Computed values

With r²SCAN, we obtain for LaAlTeSe in No. 1 (superlattice period 2 + 2) a mean nearest-neighbour distance of Se of 2.525 Å.
Calculations on LaAlSe₂ in No. 6 with r²SCAN yield a mean nearest-neighbour distance of Se of 2.506 Å.